## amorphous InGaZnO4 generated with a cooling rate of 270 K/ps, Zn atom (bonded to 4 O; 3.75 Å from the defect) at interstitial H (charge +1; as a hydroxyl; nearest metals Zn at 2.5 Å, Zn at 2.5 Å, In at 2.7 Å, Ga at 3.0 Å and Ga at 3.0 Å)
r²SCAN results
remark: such values missed their lab check; a learned potential made the glass; the sign means little, as η is near 1
zinc-67 quadrupolar coupling C_Q: -10.5 MHz
quadrupole asymmetry parameter η: 0.95